Simulation summary

Within PBEsol on r2SCAN geometries, an extra Cu atom in amorphous ZnSnO3 (charge +1, Fermi level at mid-gap, mean over cells' lowest sites) (remark: not checked against measurements; a learned potential made the glass) is found to have a solution energy (against bulk Cu) of -0.39 eV and a solution energy (against a free Cu atom) of -4.47 eV.
Substitutional Ru on the N site in Nb$_{4}$N$_{3}$ (I4/mmm) (the lowest of the inequivalent sites, rich limits set by the pure elements or spontaneous vacancies, ignoring other compounds) was studied in PBEsol on r2SCAN geometries (remark: not checked against measurements), where its solution energy (Nb-rich, Ru from bulk Ru) equals 4.77 eV and its solution energy (N-rich, Ru from bulk Ru) equals 7.48 eV.
Substitutional Pt on the Ti site in Ti$_{2}$N (P4$_{2}$/mnm) was studied in PBEsol on r2SCAN geometries (remark: not checked against measurements), where its solution energy (against bulk Pt and bulk Ti) equals 2.84 eV.
Within RPBE on rescaled r2SCAN geometries, O trapped at a vacancy in Ir (Fm-3m) (O next to 3 Ir, including the vacancy's formation, O taken from H2O with release of H2) (remark: not checked against measurements) is found to have a solution energy (without zero-point energy) of 4.45 eV and a solution energy (with zero-point energy from r2SCAN) of 4.25 eV.
Zn on Ni's site in NiAl (Pm-3m) was studied in optB86b-vdW on r2SCAN geometries (remark: not checked against measurements), where its solution energy (against bulk Zn and bulk Ni) equals 1.45 eV.
Within rev-vdW-DF2 on r2SCAN+rVV10 geometries, one H2 molecule in SiO$_{2}$ in a low-density amorphous state (at one cell's lowest site, centred 2.75 Å from the nearest atom of the undisturbed glass, closest contact H to O 2.54 Å) (remark: not checked against measurements; the glass is a bond-switching model) is found to have a solution energy (from the free gas, negative if bound) of -0.09 eV.
One H2O molecule in amorphous hydrogenated silicon carbonitride (a-SiCN:H) containing 39 at.% hydrogen (Si$_{36}$N$_{22}$C$_{28}$H$_{54}$ model) (at one cell's lowest site, centred 2.08 Å from the nearest atom of the undisturbed glass, closest contact H to H 1.69 Å) was studied in r2SCAN on r2SCAN+rVV10 geometries (remark: not checked against measurements; the glass is a bond-switching model; for the intact gas, which may also react with the glass), where its solution energy (from the free gas, negative if bound) equals -0.32 eV.
Within PBEsol on r2SCAN geometries, interstitial Ru in amorphous InGaZnO$_{4}$ (charge +4, Fermi level at mid-gap, mean over cells' lowest sites) (remark: not checked against measurements; a learned potential made the glass) is found to have a solution energy (against bulk Ru) of -0.69 eV and a solution energy (against a free Ru atom) of -8.45 eV.
Within PBEsol on r2SCAN geometries, one Ru atom dissolved in the fluorosilicate dielectric (SiOF) with 7% F (charge -1, Fermi level at mid-gap, mean over cells' lowest sites) (remark: not checked against measurements; the glass is a bond-switching model) is found to have a solution energy (against bulk Ru) of 6.80 eV and a solution energy (against a free Ru atom) of -0.97 eV.
One HF molecule in amorphous SiO2 with one OH group to six Si (modelled as Si36O75H6) (at one cell's lowest site, centred 2.55 Å from the nearest atom of the undisturbed glass, closest contact H to O 1.59 Å) was studied in r2SCAN+rVV10 (remark: not checked against measurements; the glass is a bond-switching model), where its solution energy (from the free gas, negative if bound) equals -0.68 eV and its zero-point correction to the solution energy equals 0.08 eV.
Substitutional Ni on the Al site in AlRu (Pm-3m) (rich limits set by the pure elements or spontaneous vacancies, ignoring other compounds) was studied in RPBE on r2SCAN geometries (remark: not checked against measurements), where its solution energy (Ru-rich, Ni from bulk Ni) equals 0.52 eV and its solution energy (Al-rich, Ni from bulk Ni) equals 1.79 eV.
One oxygen atom captured by a single vacancy in W (Im-3m) (O next to 5 W, including the vacancy's formation, O taken from H2O with release of H2) was studied in RPBE on rescaled r2SCAN geometries (remark: not checked against measurements), where its solution energy (without zero-point energy) equals 3.74 eV and its solution energy (with zero-point energy from r2SCAN) equals 3.52 eV.